Crystal, Space group, Functional, Remark, Result
Sn2CuAu, "P-3m1, no. 164", PET-OMat-S (machine-learned potential), -, single-crystal elastic constant C44 31.89 GPa
AlRu2Nb, "P4/mmm, no. 123", PET-MAD-S 1.6 (machine-learned potential), -, single-crystal elastic constant C44 90.32 GPa
Y3AlO6, R3, SevenNet-0 (machine-learned potential), -, single-crystal elastic constant C44 68.29 GPa; Poisson's ratio (Hill) 0.301; longitudinal acoustic velocity (polycrystalline average) 6.775 km/s; transverse sound velocity v_t of the polycrystalline aggregate 3.618 km/s; elastic Debye temperature θ_D 510.9 K
CdHgSSe, P3m1, PET-OMAD-S (machine-learned potential), -, single-crystal elastic constant C44 11.94 GPa; Poisson's ratio (Hill) 0.380; longitudinal acoustic velocity (polycrystalline average) 3.308 km/s; transverse sound velocity v_t of the polycrystalline aggregate 1.457 km/s; elastic Debye temperature θ_D 163.9 K
ScInAlGaO6, R3, MACE-MPA-0 (machine-learned potential), -, single-crystal elastic constant C44 81.06 GPa; highest zone-center phonon frequency of the computed cell 645.6 cm^-1; formation energy referenced to the R3 phases of ScInGa2O6 and ScInAl2O6 0.881 meV atom⁻¹; Poisson's ratio (Hill) 0.303; longitudinal acoustic velocity (polycrystalline average) 7.391 km/s; transverse sound velocity v_t of the polycrystalline aggregate 3.931 km/s
HgZn2Te3, P3m1, PET-OMat-S+D3(BJ) (machine-learned potential), -, single-crystal elastic constant C44 15.91 GPa
ordered Sn0.5Ge0.25Si0.25, "R3m, no. 160", DFT (PBE), doubtful, single-crystal elastic constant C44 28.23 GPa; Poisson's ratio (Hill) 0.245; calculated Vickers hardness (empirical relation) 4.669 GPa; longitudinal acoustic velocity (polycrystalline average) 4.340 km/s; transverse sound velocity v_t of the polycrystalline aggregate 2.524 km/s; elastic Debye temperature θ_D 271.6 K
ordered In0.5Ga0.5Sb, "P3m1, no. 156", DFT (PBE), doubtful, single-crystal elastic constant C44 18.61 GPa; Poisson's ratio (Hill) 0.261; calculated Vickers hardness (empirical relation) 3.402 GPa; longitudinal acoustic velocity (polycrystalline average) 3.608 km/s; transverse sound velocity v_t of the polycrystalline aggregate 2.053 km/s; elastic Debye temperature θ_D 211.3 K
Ag6Au, "R-3, no. 148", EAM (force field), -, single-crystal elastic constant C44 27.49 GPa
TaVC2, "P4/mmm, no. 123", SevenNet-0 (machine-learned potential), -, single-crystal elastic constant C44 73.76 GPa; Poisson's ratio (Hill) 0.354
NiPd, "P-6m2, no. 187", MEAM (force field), -, single-crystal elastic constant C44 52.37 GPa; Poisson's ratio (Hill) 0.340; longitudinal acoustic velocity (polycrystalline average) 5.141 km/s; transverse sound velocity v_t of the polycrystalline aggregate 2.532 km/s; elastic Debye temperature θ_D 358.0 K
AgCo, "P-6m2, no. 187", MACE-MPA-0 (machine-learned potential), -, single-crystal elastic constant C44 34.65 GPa; Poisson's ratio (Hill) 0.343; longitudinal acoustic velocity (polycrystalline average) 4.583 km/s; transverse sound velocity v_t of the polycrystalline aggregate 2.240 km/s; elastic Debye temperature θ_D 305.7 K
Mg2Cd4SSe5, P3m1, PET-OMAD-S (machine-learned potential), -, single-crystal elastic constant C44 11.96 GPa; highest zone-center phonon frequency of the computed cell 297.2 cm^-1
ZnPd2La, "P6_3/mmc, no. 194", MACE-MPA-0 (machine-learned potential), -, single-crystal elastic constant C44 25.98 GPa; Poisson's ratio (Hill) 0.329; longitudinal acoustic velocity (polycrystalline average) 3.700 km/s; transverse sound velocity v_t of the polycrystalline aggregate 1.867 km/s; elastic Debye temperature θ_D 226.4 K
BiSbTe2Se, "R3m, no. 160", PBE+D3(BJ), -, single-crystal elastic constant C44 34.84 GPa; highest zone-center phonon frequency of the computed cell 171.3 cm^-1; formation energy referenced to the R3m phases of BiSbTe3 and BiSbSe3 5.097 meV atom⁻¹; Poisson's ratio (Hill) 0.243
MoGeSi, "I4mm, no. 107", PET-OMAD-S (machine-learned potential), -, single-crystal elastic constant C44 142.5 GPa